Simulation summary

Formula, Symmetry, Functional, net magnetic moment μ [Bohr magnetons per atom]
orthorhombic LaMn2B6, "Immm, orthorhombic", r2SCAN, 0.0